DFT results

Zn3SiO5 in R3m by HSE → ΔHf -1.97 eV atom⁻¹
ordered GeTe0.5Se0.5 in Cm by rev-vdW-DF2 → ΔHf -0.17 eV atom⁻¹
LiScSe2 in R-3m by r2SCAN+rVV10 → ΔHf -1.84 eV atom⁻¹
Sr5Hg7Ti12O36 in P-1 by r²SCAN → ΔHf -2.66 eV atom⁻¹